DFT results

* trigonal NiNF [P3̄m1]: r2SCAN+rVV10 N quadrupolar coupling constant CQ (absolute value) 0.321 MHz, position of the highest-frequency peak in the nitrogen NQR spectrum 0.241 MHz, EFG Vzz (F) -2.67 ×10²¹ V/m², EFG asymmetry (F) 0.00
* K2GaB5O10·4H2O [C2221]: r2SCAN Ga quadrupolar coupling constant CQ (absolute value) 7.63 MHz, position of the highest-frequency peak in the gallium NQR spectrum 3.86 MHz
* hexagonal Nd₃CuGeS₇ [P6₃]: r2SCAN Ge quadrupolar coupling constant CQ (absolute value) 11.1 MHz, position of the highest-frequency peak in the germanium NQR spectrum 1.85 MHz
* trigonal BaTaTeO₆ [P3̄1c]: r2SCAN O quadrupolar coupling constant CQ (absolute value) 4.73 MHz, position of the highest-frequency peak in the oxygen NQR spectrum 1.41 MHz
* LaMg2Sb2 [P-3m1]: r2SCAN+rVV10 Mg quadrupolar coupling constant CQ (absolute value) 0.223 MHz, position of the highest-frequency peak in the magnesium NQR spectrum 0.067 MHz, EFG Vzz (Sb) -0.95 ×10²¹ V/m², EFG asymmetry (Sb) 0.00, Sb quadrupolar coupling constant CQ (absolute value) 12.4 MHz, position of the highest-frequency peak in the antimony NQR spectrum 3.73 MHz
* orthorhombic Sc₂ZrN₃ [Immm]: r2SCAN Zr quadrupolar coupling constant CQ (absolute value) 1.87 MHz, position of the highest-frequency peak in the zirconium NQR spectrum 0.518 MHz
* triclinic CoMnO₄ [P1̄]: r2SCAN+U Mn quadrupolar coupling constant CQ (absolute value) 11.9 MHz, position of the highest-frequency peak in the manganese NQR spectrum 3.57 MHz
* tetragonal Ba₂NiRh₃Sn₄ [P4̄m2]: r2SCAN Ni quadrupolar coupling constant CQ (absolute value) 3.87 MHz, position of the highest-frequency peak in the nickel NQR spectrum 1.94 MHz
* Sr4CuZnW2O12 [P4/m]: r2SCAN+U Cu quadrupolar coupling constant CQ (absolute value) 135 MHz, position of the highest-frequency peak in the copper NQR spectrum 67.3 MHz, EFG Vzz (Zn) 6.05 ×10²¹ V/m², EFG asymmetry (Zn) 0.00, Zn quadrupolar coupling constant CQ (absolute value) 17.8 MHz, position of the highest-frequency peak in the zinc NQR spectrum 5.35 MHz
* triclinic MgNiW₂O₈ [P1]: r2SCAN+U Ni quadrupolar coupling constant CQ (absolute value) 9.09 MHz, position of the highest-frequency peak in the nickel NQR spectrum 5.16 MHz
* orthorhombic CaNiCrO(PO₄)₂ [Pnma]: r2SCAN+U Ni quadrupolar coupling constant CQ (absolute value) 5.30 MHz, position of the highest-frequency peak in the nickel NQR spectrum 2.91 MHz, EFG Vzz (Cr) 4.06 ×10²¹ V/m², EFG asymmetry (Cr) 0.81, Cr quadrupolar coupling constant CQ (absolute value) 14.7 MHz, position of the highest-frequency peak in the chromium NQR spectrum 8.13 MHz
* orthorhombic CuZn₂Ga [Pmmn]: r2SCAN Zn quadrupolar coupling constant CQ (absolute value) 9.60 MHz, position of the highest-frequency peak in the zinc NQR spectrum 2.88 MHz, EFG Vzz (Ga) 3.03 ×10²¹ V/m², EFG asymmetry (Ga) 0.19, Ga quadrupolar coupling constant CQ (absolute value) 12.5 MHz, position of the highest-frequency peak in the gallium NQR spectrum 6.30 MHz
* orthorhombic Sc₂ZrFe₄Si₄ [Immm]: r2SCAN Zr quadrupolar coupling constant CQ (absolute value) 11.3 MHz, position of the highest-frequency peak in the zirconium NQR spectrum 3.25 MHz, EFG Vzz (Fe) -5.15 ×10²¹ V/m², EFG asymmetry (Fe) 0.38
* Ca2MnHfO6 [P21/c]: r2SCAN+U Mn quadrupolar coupling constant CQ (absolute value) 2.34 MHz, position of the highest-frequency peak in the manganese NQR spectrum 0.639 MHz, EFG Vzz (Hf) -2.90 ×10²¹ V/m², EFG asymmetry (Hf) 0.91, Hf quadrupolar coupling constant CQ (absolute value) 236 MHz, position of the highest-frequency peak in the hafnium NQR spectrum 46.1 MHz
* tetragonal Ni₂PdAl₂ [P4/mbm]: r2SCAN Al quadrupolar coupling constant CQ (absolute value) 7.35 MHz, position of the highest-frequency peak in the aluminum NQR spectrum 1.95 MHz
* rhombohedral Hf₂AuAl₃ [R3̄m]: r2SCAN Al quadrupolar coupling constant CQ (absolute value) 3.18 MHz, position of the highest-frequency peak in the aluminum NQR spectrum 0.954 MHz
* tetragonal Sc₂NiSi₂ [P4/mbm]: r2SCAN Ni quadrupolar coupling constant CQ (absolute value) 25.4 MHz, position of the highest-frequency peak in the nickel NQR spectrum 12.7 MHz, EFG Vzz (Si) -3.19 ×10²¹ V/m², EFG asymmetry (Si) 0.55
* rhombohedral BiAlO₃ [R3̄]: r2SCAN+rVV10 Al quadrupolar coupling constant CQ (absolute value) 1.44 MHz, position of the highest-frequency peak in the aluminum NQR spectrum 0.433 MHz, EFG Vzz (O) 7.96 ×10²¹ V/m², EFG asymmetry (O) 0.42, O quadrupolar coupling constant CQ (absolute value) 4.92 MHz, position of the highest-frequency peak in the oxygen NQR spectrum 1.43 MHz
* hexagonal CsZn₄SbO₇ [P6₃mc]: r2SCAN Sb quadrupolar coupling constant CQ (absolute value) 7.56 MHz, position of the highest-frequency peak in the antimony NQR spectrum 2.27 MHz
* BaTaS3 [P63/mmc]: r2SCAN Ta quadrupolar coupling constant CQ (absolute value) 2371 MHz, position of the highest-frequency peak in the tantalum NQR spectrum 508 MHz, EFG Vzz (S) 0.91 ×10²¹ V/m², EFG asymmetry (S) 0.60, S quadrupolar coupling constant CQ (absolute value) 1.52 MHz, position of the highest-frequency peak in the sulfur NQR spectrum 0.806 MHz
* tetragonal TaPd₉Al₂ [P4/mmm]: r2SCAN Al quadrupolar coupling constant CQ (absolute value) 0.312 MHz, position of the highest-frequency peak in the aluminum NQR spectrum 0.094 MHz
* hexagonal Sc₃CoGa₃Sn₂ [P6̄2m]: r2SCAN Co quadrupolar coupling constant CQ (absolute value) 44.2 MHz, position of the highest-frequency peak in the cobalt NQR spectrum 9.47 MHz, EFG Vzz (Ga) -8.94 ×10²¹ V/m², EFG asymmetry (Ga) 0.24, Ga quadrupolar coupling constant CQ (absolute value) 37.0 MHz, position of the highest-frequency peak in the gallium NQR spectrum 18.7 MHz
* monoclinic BaZrF₆ [P2₁/c]: r2SCAN Zr quadrupolar coupling constant CQ (absolute value) 34.5 MHz, position of the highest-frequency peak in the zirconium NQR spectrum 9.29 MHz
* CsPdGaF6 [P312]: r2SCAN Ga quadrupolar coupling constant CQ (absolute value) 2.64 MHz, position of the highest-frequency peak in the gallium NQR spectrum 1.32 MHz, EFG Vzz (F) -8.25 ×10²¹ V/m², EFG asymmetry (F) 0.89